First-principles data

Ca2LaFeO6 (R-3), neutral Ca-on-La antisite, 40-atom cell; DFT-r2SCAN (remark: not the ground state); total magnetization of the cell: 13 Bohr magnetons; largest single-site spin moment (m_max): 2.533 Bohr magnetons
Hf4C2AsTe (No. 187); SevenNet-l3i5 (machine-learned potential); cell volume per atom: 16.8 Å^3/atom
Zn2InAl2(100) (No. 139), t_film = 7.9 Å; DFT (LDA); workfunction: 4.57 eV
CdSiP2 (No. 122), boron atom occupying a silicon lattice site (B_Si), B doping level: 25%; DFT-r2SCAN; cell length a: 5.637 angstrom; length of lattice vector c: 10.15 angstrom; mean dopant–neighbour distance over the 4 closest atoms: 2.017 angstrom; change in average atomic volume: -5.149 %
GaAl2B2P5 (No. 44); TM; hole effective mass m_h* harmonically averaged over directions: 0.293 m_0
WTiMo2S8 (No. 44), neutral sulfur on the molybdenum site (S_Mo), 24-atom supercell, referenced to the pure elements; DFT (LDA) (remark: doubtful: it includes the strain energy of another functional's geometry); defect formation enthalpy ΔH_f: 5.42 eV
CsRb2Mg12As9 (No. 65); SCAN (remark: doubtful: it includes the strain energy of another functional's geometry); ΔH_mix relative to CsMg4As3 (P4/mmm) and RbMg4As3 (P4/mmm): 0.893 meV per atom
La3Co3Sb (No. 176), bismuth atom occupying an antimony lattice site (Bi_Sb), 1/4 substitution; DFT-r2SCAN (remark: doubtful: the cells may differ in a second way, such as a distortion that only some of them made, so their differences needn't come from the stated change); cell length a: 9.670 angstrom; length of lattice vector c: 4.327 angstrom